DFT results

compound	symmetry	method	lattice constant a [Å]	lattice constant c [Å]
Sc₃TaCo₄	P4/mmm	r2SCAN meta-GGA	3.113	12.60